1. unsupported 8-cation-layer (011) slab cleaved from ferroelectric o-HfO₂ (Pca21), polar axis c, bare: r2SCAN+rVV10 (remark: not checked against measurements; it may have no barrier to the lower form; only metastable) ⟨d_bond⟩ in cation layer 7 from the P+ face 2.118 Å, ⟨d_bond⟩ in cation layer 8 from the P+ face 2.075 Å